First-principles data

| compound | symmetry | case | theory | result |
|---|---|---|---|---|
| Sn2Ge3Si7 | P3m1 | - | SevenNet-0 (machine-learned potential) | c44 22.82 GPa; Hill-averaged Poisson ratio 0.317; empirically predicted hardness HV 4.026 GPa; speed of sound (longitudinal, polycrystalline) 5.067 km/s; transverse elastic wave velocity in the polycrystal 2.625 km/s; elastic-constant Debye temperature TD 306.2 K |
| TlInS2-III | P63/mmc | - | PBEsol | c44 25.11 GPa; Hill-averaged Poisson ratio 0.299; speed of sound (longitudinal, polycrystalline) 3.584 km/s; transverse elastic wave velocity in the polycrystal 1.921 km/s; elastic-constant Debye temperature TD 223.5 K |
| L12 TiZn3 | Pm-3m | - | PBEsol | c44 85.11 GPa; Hill-averaged Poisson ratio 0.311; speed of sound (longitudinal, polycrystalline) 5.048 km/s; transverse elastic wave velocity in the polycrystal 2.646 km/s; elastic-constant Debye temperature TD 362.4 K |
| AgCuPdAl | F-43m | on the lattice of AgCuPdSn | PBEsol | c44 48.06 GPa; Hill-averaged Poisson ratio 0.403 |
| K3Sb (potassium antimonide) | P63/mmc | - | PET-OMAD-S (machine-learned potential) | c44 4.50 GPa; Hill-averaged Poisson ratio 0.277; speed of sound (longitudinal, polycrystalline) 2.966 km/s; transverse elastic wave velocity in the polycrystal 1.647 km/s; elastic-constant Debye temperature TD 157.5 K |
| Li2VBiO6 | R3 | - | MACE-MPA-0 (machine-learned potential) | c44 18.85 GPa; Hill-averaged Poisson ratio 0.307; speed of sound (longitudinal, polycrystalline) 4.607 km/s; transverse elastic wave velocity in the polycrystal 2.430 km/s; elastic-constant Debye temperature TD 360.0 K |
| Pt3Au5 | P4mm | - | PET-OMat-S (machine-learned potential) | c44 31.45 GPa |
| LaTaO2S2 | R-3m | - | SevenNet-l3i5 (machine-learned potential) | c44 49.67 GPa; Hill-averaged Poisson ratio 0.363; speed of sound (longitudinal, polycrystalline) 5.309 km/s; transverse elastic wave velocity in the polycrystal 2.463 km/s; elastic-constant Debye temperature TD 315.7 K |
| InVC2 | R3m | - | PET-OMat-S (machine-learned potential) | c44 28.56 GPa; Hill-averaged Poisson ratio 0.360; speed of sound (longitudinal, polycrystalline) 5.795 km/s; transverse elastic wave velocity in the polycrystal 2.707 km/s; elastic-constant Debye temperature TD 375.4 K |
| MgNi4S6 | R-3 | - | PET-OMat-S (machine-learned potential) | c44 25.75 GPa; Hill-averaged Poisson ratio 0.370; speed of sound (longitudinal, polycrystalline) 5.602 km/s; transverse elastic wave velocity in the polycrystal 2.543 km/s; elastic-constant Debye temperature TD 347.6 K |
| WSSe | P-3m1 | - | MACE-MPA-0+D3(BJ) (machine-learned potential) | c44 6.42 GPa; Hill-averaged Poisson ratio 0.283 |
| BiAgSeTe | R3m | - | PET-OMat-S+D3(BJ) (machine-learned potential) | c44 25.23 GPa |